DFT results

amorphous oxide of Ga and Zn in the atomic ratio 2:1, O atom (neighbours Ga at 1.86 Å (which has 4 O), Ga at 1.89 Å (4 O), Ga at 1.90 Å (4 O)), defect-free, melt-quenched sample 8 | HSE06 ΔSCF on r²SCAN geometries (remark: not checked against measurements; a learned potential made the glass) | core-level O 1s binding-energy shift (relative to its element's mean in the defect-free film) 0.52 eV
2H-molybdenum disulfide, W–O complex (W_Mo–O_S), 2H polytype, at the measured lattice, charge 0, atom: O with 1 W at 2.05 Å and 2 Mo at 2.08 Å, part of the defect | r²SCAN ΔSCF (remark: such values missed their lab check) | core-level O 1s binding-energy shift (relative to O on S's site at charge 0) 0.12 eV | initial-state part of the O 1s shift (relative to O on S's site at charge 0) 0.05 eV | final-state (screening) part of the O 1s shift (relative to O on S's site at charge 0) 0.07 eV
amorphous oxide of Ga and Zn in the atomic ratio 5:1, O atom (neighbours Ga at 1.85 Å (which has 4 O), Ga at 1.89 Å (5 O), Ga at 2.06 Å (6 O)), defect-free, melt-quenched sample 6 | r²SCAN ΔSCF (remark: not checked against measurements; a learned potential made the glass) | core-level O 1s binding-energy shift (relative to its element's mean in the defect-free film) -0.43 eV
Si0.5Ge0.5(100)-(2×1), with one Cl on each dimer atom, O atom (bonded to 2 Si of the surface) of adsorbed atomic O, coverage 0.82 per nm² | PBEsol ΔSCF on r²SCAN+rVV10 geometries (remark: not checked against measurements; one random arrangement of the alloy; a bond of the surface opens) | core-level O 1s binding-energy shift (relative to O bonded to 2 H in gaseous H2O) -2.78 eV
beta-gallium oxide in #12, Zn–Si complex (Zn_Ga–Si_Ga), charge 0, on the Ga site with 4 O at 1.84 to 1.87 Å, atom: O with 1 Si at 1.62 Å, 1 Ga at 1.97 Å and 1 Zn at 1.99 Å, 1.6 Å from the defect | PBEsol ΔSCF on r²SCAN geometries (remark: such values missed their lab check) | core-level O 1s binding-energy shift (relative to the same site in the perfect crystal) 0.19 eV | core-level O 1s binding-energy shift (relative to the mean over O's sites in the perfect crystal) 0.30 eV
amorphous mixed oxide of indium, gallium and zinc in the atomic proportions 3:2:1, random atom, defect-free | r²SCAN ΔSCF (remark: not checked against measurements; a learned potential made the glass) | core-level O 1s binding-energy shift (relative to its element's mean in the defect-free film, mean over the 4 sites where it's bonded to 2 In, 1 Ga and 1 Zn) 0.22 eV | core-level O 1s binding-energy shift (relative to its element's mean in the defect-free film, mean over the 3 sites where it's bonded to 2 In and 1 Zn) -0.40 eV | core-level O 1s binding-energy shift (relative to its element's mean in the defect-free film, mean over the 7 sites where it's bonded to 3 In and 1 Ga) 0.00 eV | core-level O 1s binding-energy shift (relative to its element's mean in the defect-free film, mean over the 5 sites where it's bonded to 3 In and 1 Zn) -0.12 eV | core-level O 1s binding-energy shift (relative to its element's mean in the defect-free film, mean over the 5 sites where it's bonded to 4 In) -0.27 eV | core-level O 1s binding-energy shift (relative to its element's mean in the defect-free film, mean over the 3 sites where it's bonded to 1 In and 2 Ga) -0.41 eV
amorphous InGaZnO4 with 6.9 OH per nm², O atom (in C6H15O3Ti; bonded to C and Ti) of the adsorbed product of the step O-Ti(OiPr)3* + H2O → O-Ti(OH)(OiPr)2* + iPrOH (earlier: Ti(OiPr)4 binds at O-H and loses OiPr as iPrOH), coverage 0.86 per nm² | HSE06 ΔSCF on r²SCAN+rVV10 geometries (remark: not checked against measurements; one small patch, and a learned potential made the glass; the surface is metastable, as it has a lower form; the product may have lower forms) | core-level O 1s binding-energy shift (relative to O bonded to C and Ti in gaseous Ti(OiPr)4) -0.41 eV
clean (111) surface of iridium, O atom (bonded to C; O-C 1.18 Å; one of 4 alike) of intact adsorbed dicobalt hexacarbonyl tert-butylacetylene, surface coverage 0.63 nm⁻² | r²SCAN ΔSCF on r²SCAN+rVV10 geometries (remark: not checked against measurements; partly dissociated, with a bond stretched by over 18%; at best metastable, as a reacted form is lower) | core-level O 1s binding-energy shift (relative to O bonded to C in gaseous CCTBA, after adding the adsorbate-free surface's work function) -3.02 eV | initial-state part of the O 1s shift (relative to O bonded to C in gaseous CCTBA, after adding the adsorbate-free surface's work function) -0.45 eV | final-state (screening) part of the O 1s shift (relative to O bonded to C in gaseous CCTBA, after adding the adsorbate-free surface's work function) -2.57 eV
amorphous In-Ga-Zn oxide (In:Ga:Zn = 4:1:1), O atom (neighbours Ga at 1.90 Å (which has 5 O), Zn at 2.05 Å (4 O), Zn at 2.06 Å (4 O), In at 2.16 Å (7 O)), defect-free, quenched sample 6 | LAK ΔSCF on r²SCAN geometries (remark: not checked against measurements; a learned potential made the glass) | core-level O 1s binding-energy shift (relative to its element's mean in the defect-free film) -0.06 eV
amorphous mixed oxide of indium, gallium and zinc in the atomic proportions 1:4:1, O atom (neighbours Ga at 1.79 Å (which has 3 O), Zn at 1.92 Å (4 O), In at 2.22 Å (6 O); 2.28 Å from the defect) at an O vacancy holding one H (charge +1; as H on metal; the missing O was bonded to 1 In, 1 Ga and 1 Zn; nearest metals Ga at 1.9 Å, In at 2.1 Å, Zn at 2.2 Å, Ga at 3.5 Å and Zn at 3.6 Å) | HSE06 ΔSCF on r²SCAN geometries (remark: not checked against measurements; a learned potential made the glass; without the cell's charged background, about 0.2 eV higher per unit of positive charge) | core-level O 1s binding-energy shift (relative to its element's mean in the defect-free film) -0.54 eV
amorphous ZrO2 on amorphous SiO2, O atom (bonded to 1 Si at 1.64 Å and 2 Zr at 2.13 to 2.23 Å; 4.9 Å from the defect's centre; 0.1 Å into the amorphous ZrO2 from the interface) at an O vacancy (charge +1; spin moment 1 μB; 2.8 Å into the amorphous ZrO2 from the interface) in a stack | PBEsol ΔSCF on HSE06 geometries (remark: atoms' shifts narrowly missed their lab check; one small model of the interface; the mean of any spin-split line; includes a wider rearrangement of the stack; atoms move off their sites) | core-level O 1s binding-energy shift (relative to the mean line inside the amorphous ZrO2 without the defect) 0.96 eV
amorphous SiO2 with 2.1 OSiMe3 and 2.1 OH per nm², O atom (in C3H6O2; bonded to H and C; donating an H bond to O) of reacted EtCOOH (turned into C4H9O2 (with CH3 from the slab, on Si)), coverage 0.69 per nm² | PBEsol ΔSCF on r²SCAN+rVV10 geometries (remark: not checked against measurements; one small patch, and a learned potential made the glass; the surface is metastable, as it has a lower form; other products may be lower) | core-level O 1s binding-energy shift (relative to O bonded to H and C in gaseous EtCOOH) -2.69 eV
Al₂O₃-on-silicon system with (001) substrate orientation, O atom (bonded to 1 Si at 1.58 Å and 1 Al at 1.77 Å with an angle of 148°; 3.0 Å from the defect's centre; 0.2 Å into the amorphous Al2O3 from the interface) at a Si dangling bond (backed by two Si and one O) with P in place of the Si (charge -2; 0.5 Å into the Si from the interface) in a stack | PBEsol ΔSCF on HSE06 geometries (remark: atoms' shifts narrowly missed their lab check; one small model of the interface; includes a wider rearrangement of the stack; the defect has rebonded away from its first site) | core-level O 1s binding-energy shift (relative to the same atom without the defect) -1.82 eV | initial-state part of the O 1s shift (relative to the same atom without the defect) -1.91 eV | final-state (screening) part of the O 1s shift (relative to the same atom without the defect) 0.09 eV
amorphous oxide of In and Zn in the atomic ratio 5:1, O atom (neighbours Zn at 1.95 Å (which has 3 O), In at 2.08 Å (5 O), In at 2.11 Å (6 O), In at 2.34 Å (6 O); 2.98 Å from the defect) at interstitial H (charge -1; as H on metal; nearest metals Zn at 1.7 Å, In at 2.2 Å, In at 2.4 Å, Zn at 3.1 Å and In at 3.1 Å) | r²SCAN ΔSCF (remark: not checked against measurements; a learned potential made the glass; usually not the lowest form at this charge; includes a lasting rearrangement of the glass; without the cell's charged background, about 0.2 eV higher per unit of positive charge) | core-level O 1s binding-energy shift (relative to its element's mean in the defect-free film) 0.41 eV
layer of (001)-oriented m-HfO₂ with an amorphous SiO₂ underlayer, O atom (bonded to 2 Hf at 1.92 to 1.97 Å with an angle of 109°; 3.2 Å from the defect's centre; 0.3 Å into the monoclinic HfO2 from the interface) at an O vacancy (charge -2; 3.5 Å into the monoclinic HfO2 from the interface) in a stack | PBEsol ΔSCF on HSE06 geometries (remark: atoms' shifts narrowly missed their lab check; one small model of the interface) | core-level O 1s binding-energy shift (relative to the mean line inside the monoclinic HfO2 without the defect) -1.59 eV | initial-state part of the O 1s shift (relative to the mean line inside the monoclinic HfO2 without the defect) -1.31 eV | final-state (screening) part of the O 1s shift (relative to the mean line inside the monoclinic HfO2 without the defect) -0.28 eV
am-In₂O₃, O atom (of a hydroxyl; neighbours In at 2.19 Å (which has 6 O), In at 2.27 Å (6 O), In at 2.29 Å (5 O); H at 0.973 Å; 0.97 Å from the defect) at interstitial H (charge -1; as a hydroxyl; nearest metals In at 2.6 Å, In at 2.7 Å, In at 2.7 Å, In at 2.9 Å and In at 3.5 Å) | HSE06 ΔSCF on r²SCAN geometries (remark: a learned potential made the glass; it may ionize in a larger cell; metals trap two of the electrons, and in HSE06 such forms are almost never as stable as charge +1; includes a lasting rearrangement of the glass; without the cell's charged background, about 0.2 eV higher per unit of positive charge) | core-level O 1s binding-energy shift (relative to its element's mean in the defect-free film) 1.95 eV
bixbyite yttrium oxide, H–Si complex (Hᵢ–Si_Y), charge +2, on the Y site with 6 O at 2.25 to 2.33 Å, atom: O with 1 H at 0.99 Å, 3 Y at 2.26 to 2.31 Å and 1 O at 2.58 Å, 1.0 Å from the defect | HSE06 ΔSCF on r²SCAN geometries (remark: such values missed their lab check) | core-level O 1s binding-energy shift (relative to the perfect crystal) 2.59 eV
nitrided SiO₂ on Si₀.₇₅Ge₀.₂₅(110) strained to the Si lattice constant, O atom (bonded to 2 Si at 1.61 to 1.64 Å with an angle of 159°; 3.1 Å from the defect's centre; 0.7 Å into the amorphous SiO2 from the interface) at a Si dangling bond (backed by two Si and one Ge) (charge 0; spin moment 1 μB; 0.7 Å into the Si0.75Ge0.25 from the interface) in a stack | PBEsol ΔSCF on HSE06 geometries (remark: atoms' shifts narrowly missed their lab check; one small model of the interface; the mean of any spin-split line) | core-level O 1s binding-energy shift (relative to the same atom without the defect) -0.04 eV
Al₂O₃/In₀.₅Ga₀.₅As(001) with the substrate ending in a cation plane, added O atom (bonded to 1 H at 0.96 Å and 1 Ga at 1.83 Å with an angle of 110°; 0.3 Å into the amorphous Al2O3 from the interface) at a Ga dangling bond (backed by two As and one O) with added OH (charge 0; 0.2 Å into the amorphous Al2O3 from the interface) in a stack | r²SCAN ΔSCF on HSE06 geometries (remark: atoms' shifts narrowly missed their lab check; one small model of the interface; the alloy is an ordered stand-in) | core-level O 1s binding-energy shift (relative to the mean line inside the amorphous Al2O3 without the defect) -0.57 eV
amorphous oxide of Ga and Zn in the atomic ratio 1:1, O atom (of a hydroxyl; neighbours Ga at 1.88 Å (which has 4 O), Zn at 2.00 Å (5 O); H at 0.966 Å; 0.97 Å from the defect) at interstitial H (charge +1; as a hydroxyl; nearest metals Ga at 2.4 Å, Zn at 2.4 Å, Ga at 3.0 Å, Zn at 3.1 Å and Zn at 3.5 Å) | LAK ΔSCF on r²SCAN geometries (remark: a learned potential made the glass; without the cell's charged background, about 0.2 eV higher per unit of positive charge) | core-level O 1s binding-energy shift (relative to its element's mean in the defect-free film) 2.10 eV
bare (1̄11) surface of monoclinic ZrO₂, O atom (bonded to C, and to Zr of the surface; O-C 1.29 Å, O-surface Zr 2.16 Å) of intact adsorbed CoCp(CO)2, surface coverage 0.75 nm⁻² | HSE06 ΔSCF on r²SCAN+rVV10 geometries (remark: not checked against measurements; less sure, as electrons probably drifted into a level that the hole pulls down) | core-level O 1s binding-energy shift (relative to O bonded to C in gaseous CoCp(CO)2) -3.07 eV
Al₂O₃/Al₀.₂₅Ga₀.₇₅N(0001) interface, O atom (bonded to 3 Al at 1.76 to 2.04 Å; 2.1 Å from the defect's centre; 3.1 Å into the amorphous Al2O3 from the interface at the Ga face (0001) of Al0.25Ga0.75N) at an O vacancy (charge +2; 3.6 Å into the amorphous Al2O3 from the interface at the Ga face (0001) of Al0.25Ga0.75N) in a stack | r²SCAN ΔSCF on HSE06 geometries (remark: atoms' shifts narrowly missed their lab check; one small model of the interface; the glass has partly ordered; includes a wider rearrangement of the stack) | core-level O 1s binding-energy shift (relative to the same atom without the defect) 1.03 eV
amorphous oxide of In and Ga in the atomic ratio 3:1, O atom (of a hydroxyl; neighbours Ga at 2.04 Å (which has 5 O), In at 2.17 Å (5 O), In at 2.49 Å (5 O); H at 1.002 Å; 1.0 Å from the defect) at an O vacancy holding two H (charge +2; as one H on metal and a hydroxyl; the missing O was bonded to 3 In and 1 Ga; nearest metals Ga at 2.0 Å, In at 2.1 Å, In at 2.2 Å, In at 2.4 Å and In at 3.6 Å) | HSE06 ΔSCF on r²SCAN geometries (remark: a learned potential made the glass; without the cell's charged background, about 0.2 eV higher per unit of positive charge) | core-level O 1s binding-energy shift (relative to its element's mean in the defect-free film) 1.30 eV
bare β-Si3N4(10-10), O atom (bonded to O, and to Si of the surface; one of 2 alike) of intact adsorbed O3, coverage 0.76 per nm² | r²SCAN ΔSCF on r²SCAN+rVV10 geometries (remark: not checked against measurements; a bond of the surface opens; less sure, as electrons probably drifted into a level that the hole pulls down) | core-level O 1s binding-energy shift (relative to O bonded to O in gaseous O3) -3.47 eV | final-state (screening) part of the O 1s shift (relative to O bonded to O in gaseous O3) -2.34 eV